Computed values

rVV10 run on Ga4SeS3 [Cm] finished: volume = 23.2 Å³ per atom
r2SCAN+SOC run on CaPd2GaGe [P4/nmm], point defect Ge_Pd^{0} (4-fold site), supercell size: 30 atoms finished: density of states within about 0.4 eV of the Fermi level = 0.459 states/eV per atom
SevenNet-0 (machine-learned potential) run on WRh2 [P21/m] finished: volume = 14.7 Å³ per atom
rev-vdW-DF2 run on Sc4S5Se [C2/m], (010) surface, slab thickness = 3.7 Å (remark: doubtful: it includes the strain energy of another functional's geometry) finished: surface energy = 0.74 J/m²
HSE run on Rb2Ni3S4 [Fmmm], (110) surface, slab thickness = 5.0 Å finished: ionization energy = 3.23 eV
GGA-PBEsol run on tetragonal Fe2B [I4/mcm], (101) surface, slab thickness = 4.8 Å finished: density of states within about 0.2 eV of the Fermi level = 0.834 states/eV per atom, spin polarisation near the Fermi level = -44.35 %, largest spin moment on one atom = 2.379 μB
r2SCAN+rVV10 run on TaPtSSe3 [P3m1], point defect As_Se (site 3 of 3), 1 of 12 replaced finished: substitution energy = 0.84 eV
r²SCAN run on Mg2SiO4 [Cmc21], Sb substituting for Si, 1 in 6 finished: net spin moment of the cell = 1 μB, largest spin moment on one atom = 0.153 μB